DFT results

Compound & Symmetry & Functional & Mean H–neighbor distance (10 nearest neighbors) [Å] & Mean F–neighbor distance (10 nearest neighbors) [Å] \\
\hline
Lu$_{4}$O$_{4}$H$_{3}$F & #6 & DFT-HSE06 & 2.469 & 2.492 \\